Calculated properties

PBE gives NaGe2N3 in Cmc21 (-2.25% uniaxial strain along [010]) (remark: without LO-TO splitting) a highest zone-center phonon frequency of 870 cm-1.
PBE gives zinc-blende InAs in F-43m ((001)-plane biaxial strain: -1%) a calculated band gap of 0.00 eV. When unstrained InAs (F-43m) is measured, the band gap is 0.35 eV (bulk).
PBE predicts that GeSi3 in P2/m has a lattice constant a of 6.445 Å, a lattice constant b of 3.908 Å, a lattice constant c of 6.750 Å, a density of 3.064 g/cm³, a mean distance to the nearest neighbour of 2.378 Å and a β of the conventional cell of 90.02 °.
MACE-MPA-0 (machine-learned potential) gives InAlPAs in Pmm2 a volume of 24.8 Å³/atom.
rigid-ion Morse (force field) gives cassiterite (SnO2) ((110) in-plane biaxial strain of +2.4%, no out-of-plane cell relaxation) an energy relative to the unstrained cell of 22.26 meV/atom and a mean in-plane stress, positive in tension of 11.65 GPa.
RPBE gives GeSi3O8 in C2 (-1.5% uniaxial deformation along [010]) a mean electron effective mass of 0.66 m_e.
CHGNet 0.3.0 (machine-learned potential) predicts that K3Cl2Br in P-3m1 ((0001)-plane biaxial strain: +2%) (remark: without LO-TO splitting) has a highest zone-center phonon frequency of 110 cm-1.
PBEsol predicts that a two-dimensional crystal of Mo2SSe3 has a calculated band gap of 1.49 eV.
PBE gives Ca4AsNbS8 in C2/m (remark: without LO-TO splitting) a highest zone-center phonon frequency of 347 cm-1.
PET-MAD-S 1.6 (machine-learned potential) predicts that Pb4SSe3 in Imma has a highest zone-centre vibration of the computed cell of 178.8 cm⁻¹ and an energy relative to the P4/mmm order of -0.766 meV/atom.
r2SCAN predicts that Li8HfO6 in R-3 (at 2.5 GPa) has a lattice constant a of 5.399 Å, a lattice constant c of 15.21 Å, a density of 4.280 g/cm³, a mean distance to the nearest neighbour of 1.910 Å and a mean distance from the Hf site to its 6 nearest neighbours of 2.087 Å.
GLLB-SC predicts that Al4P3As in Cm (ε = -3.6% along [010], all other strain components zero) (remark: doubtful) has a mean electron effective mass of 0.33 m_e.